{"compound": "isolated neutral Te–Bi atom pair", "system": "lowest state found, head-on (180° c.m. scattering), c.m. energies", "method": "scalar-relativistic Hartree-Fock", "remark": "not checked against measurements", "distance of closest approach at 300 eV [Å]": 1.062, "distance of closest approach at 1000 eV [Å]": 0.794, "distance of closest approach at 3000 eV [Å]": 0.580}
{"compound": "isolated neutral Te–W atom pair", "system": "lowest state found, head-on (180° c.m. scattering), c.m. energies", "method": "scalar-relativistic LDA", "remark": "not checked against measurements", "distance of closest approach at 300 eV [Å]": 0.996, "distance of closest approach at 1000 eV [Å]": 0.746, "distance of closest approach at 3000 eV [Å]": 0.551}
{"compound": "isolated neutral Mg–Ar atom pair", "system": "lowest state found, head-on (180° c.m. scattering), c.m. energies", "method": "scalar-relativistic CCSD(T)", "remark": "not checked against measurements", "distance of closest approach at 1000 eV [Å]": 0.4095, "distance of closest approach at 3000 eV [Å]": 0.2468}
{"compound": "isolated neutral Ni–Mo atom pair", "system": "lowest state found, head-on (180° c.m. scattering), c.m. energies", "method": "scalar-relativistic ωB97M-V", "remark": "not checked against measurements", "distance of closest approach at 1 eV [Å]": 1.807, "distance of closest approach at 3 eV [Å]": 1.664, "distance of closest approach at 10 eV [Å]": 1.460, "distance of closest approach at 30 eV [Å]": 1.253, "distance of closest approach at 100 eV [Å]": 1.015, "distance of closest approach at 300 eV [Å]": 0.803}
{"compound": "isolated neutral C–Cu atom pair", "system": "lowest state found, head-on (180° c.m. scattering), c.m. energies", "method": "scalar-relativistic CCSD(T)", "remark": "not checked against measurements", "distance of closest approach at 1 eV [Å]": 1.351, "distance of closest approach at 3 eV [Å]": 1.273, "distance of closest approach at 10 eV [Å]": 1.120, "distance of closest approach at 30 eV [Å]": 0.925, "distance of closest approach at 100 eV [Å]": 0.703, "distance of closest approach at 300 eV [Å]": 0.528}
{"compound": "isolated neutral As–Pt atom pair", "system": "lowest state found, head-on (180° c.m. scattering), c.m. energies", "method": "scalar-relativistic PBE0", "remark": "not checked against measurements", "distance of closest approach at 300 eV [Å]": 0.918, "distance of closest approach at 1000 eV [Å]": 0.680, "distance of closest approach at 3000 eV [Å]": 0.503}
{"compound": "isolated neutral Sb–Ba atom pair", "system": "lowest state found, head-on (180° c.m. scattering), c.m. energies", "method": "scalar-relativistic ωB97M-V", "remark": "not checked against measurements", "distance of closest approach at 1 eV [Å]": 2.341, "distance of closest approach at 3 eV [Å]": 2.199, "distance of closest approach at 10 eV [Å]": 1.948, "distance of closest approach at 30 eV [Å]": 1.657, "distance of closest approach at 100 eV [Å]": 1.316, "distance of closest approach at 300 eV [Å]": 1.022}
{"compound": "isolated neutral Cl–Re atom pair", "system": "lowest state found, head-on (180° c.m. scattering), c.m. energies", "method": "scalar-relativistic r²SCAN", "remark": "not checked against measurements; lacks spin-orbit coupling, which matters here", "distance of closest approach at 1 eV [Å]": 1.719, "distance of closest approach at 3 eV [Å]": 1.657, "distance of closest approach at 10 eV [Å]": 1.518, "distance of closest approach at 30 eV [Å]": 1.316, "distance of closest approach at 100 eV [Å]": 1.059}
{"compound": "an isolated pair of neutral Mn and Sn atoms", "system": "lowest electronic state found, head-on collision, by centre-of-mass energy", "method": "scalar-relativistic PBE0", "remark": "not checked against measurements", "distance of closest approach at 1 eV [Å]": 2.000, "distance of closest approach at 3 eV [Å]": 1.875, "distance of closest approach at 10 eV [Å]": 1.653, "distance of closest approach at 30 eV [Å]": 1.402, "distance of closest approach at 100 eV [Å]": 1.113, "distance of closest approach at 300 eV [Å]": 0.850}
{"compound": "isolated neutral He–I atom pair", "system": "lowest state found, head-on (180° c.m. scattering), c.m. energies", "method": "scalar-relativistic LDA", "remark": "not checked against measurements", "distance of closest approach at 1000 eV [Å]": 0.2897, "distance of closest approach at 3000 eV [Å]": 0.1662}
{"compound": "isolated neutral Rb–Te atom pair", "system": "lowest state found, head-on (180° c.m. scattering), c.m. energies", "method": "scalar-relativistic MP2", "remark": "not checked against measurements", "distance of closest approach at 1 eV [Å]": 2.301, "distance of closest approach at 3 eV [Å]": 2.153, "distance of closest approach at 10 eV [Å]": 1.879, "distance of closest approach at 30 eV [Å]": 1.571, "distance of closest approach at 100 eV [Å]": 1.239, "distance of closest approach at 300 eV [Å]": 0.951}
{"compound": "isolated neutral Se–Re atom pair", "system": "lowest state found, head-on (180° c.m. scattering), c.m. energies", "method": "scalar-relativistic PBE0", "remark": "not checked against measurements", "distance of closest approach at 1000 eV [Å]": 0.676, "distance of closest approach at 3000 eV [Å]": 0.501}